{"compound": "AuPb3", "space_group": "I-42m, tetragonal", "method": "HSE06", "density of states within about 0.4 eV of the Fermi energy [states/eV per atom]": 0.417}
{"compound": "Sc3Rh2In3", "space_group": "P-62m, hexagonal", "system": "Ru at the Rh position (Ru_{Rh}), substitution level 1/6", "method": "MS-PBEl", "density of states within about 0.4 eV of the Fermi energy [states/eV per atom]": 0.619}
{"compound": "Ba2TaRuO6", "space_group": "Cmmm", "system": "Cl substituting for O (next to 2 Ru), 1 in 18", "method": "rMS-RPBEl", "density of states within about 0.4 eV of the Fermi energy [states/eV per atom]": 0.140, "spin polarisation of the electronic states near the Fermi level [%]": -23.77, "total magnetic moment per cell [μ_B]": 2, "largest on-site spin moment [μ_B]": 0.881}
{"compound": "MnN", "space_group": "I4/mmm, tetragonal", "method": "rMS-RPBEl", "density of states within about 0.4 eV of the Fermi energy [states/eV per atom]": 0.344, "largest on-site spin moment [μ_B]": 3.238, "measured": "MnN (θ, tetragonally distorted rocksalt, I4/mmm): ordered moment = 3.3 μB (for Mn, 298 K, neutron powder diffraction)"}
{"compound": "SnPtS2Te2", "space_group": "Imm2, orthorhombic", "system": "Sb at the Te position (Sb_{Te}) (next to 2 Pt and 1 Sn), substitution level 1/8", "method": "optB88-vdW", "density of states within about 0.4 eV of the Fermi energy [states/eV per atom]": 0.246}
{"compound": "K3ScTa2O9", "space_group": "P-3m1", "system": "W substituting for Ta, 1 in 6", "method": "r²SCAN", "density of states within about 0.4 eV of the Fermi energy [states/eV per atom]": 0.499}
{"compound": "CaSn2Sb", "space_group": "P4/mmm, tetragonal", "method": "BLYP", "density of states within about 0.4 eV of the Fermi energy [states/eV per atom]": 0.503}
{"compound": "Rb4CaCdSn2", "space_group": "C2/m", "method": "optB88-vdW", "density of states within about 0.4 eV of the Fermi energy [states/eV per atom]": 0.439, "frequency of the highest optical mode at Γ in the computed cell [cm⁻¹]": 212.8, "mixing enthalpy with respect to Cmcm Rb2CdSn and Cmcm Rb2CaSn [meV per atom]": -20.59}
{"compound": "Sc4ZrCu", "space_group": "P4/mmm, tetragonal", "method": "vdW-DF3-opt1", "density of states within about 0.4 eV of the Fermi energy [states/eV per atom]": 1.335}
{"compound": "HfNb2VN4", "space_group": "P3m1, trigonal", "method": "HISS", "density of states within about 0.4 eV of the Fermi energy [states/eV per atom]": 0.216}
{"compound": "Ta2Nb2CN3", "space_group": "Cm, monoclinic", "system": "Bi at the Nb position (Bi_{Nb}) (next to 2 C and 4 N), Bi doping level: 12.5%", "method": "PBEsol", "density of states within about 0.4 eV of the Fermi energy [states/eV per atom]": 0.330}
{"compound": "Ta4VGe3", "space_group": "C2/c, monoclinic", "method": "HSE06", "density of states within about 0.4 eV of the Fermi energy [states/eV per atom]": 0.384}
{"compound": "ScCuB", "space_group": "Cmcm, orthorhombic", "system": "neutral Sc vacancy defect (Vac_{Sc}), 30 atoms per supercell", "method": "MS-B86bl", "density of states within about 0.4 eV of the Fermi energy [states/eV per atom]": 0.397}
{"compound": "La4Ge2As", "space_group": "I-42d, tetragonal", "system": "Si at the Ge position (Si_{Ge}), substitution level 1/8", "method": "r2SCAN+SOC", "density of states within about 0.4 eV of the Fermi energy [states/eV per atom]": 0.708}
{"compound": "Ti3WCo2", "space_group": "P4/mmm, tetragonal", "system": "neutral Ti vacancy defect (Vac_{Ti}) (14-fold site), 24 atoms per supercell", "method": "r2SCAN+rVV10", "density of states within about 0.4 eV of the Fermi energy [states/eV per atom]": 0.935}
{"compound": "Ti2NiAs", "space_group": "P-1, triclinic", "method": "LDA", "density of states within about 0.4 eV of the Fermi energy [states/eV per atom]": 0.879}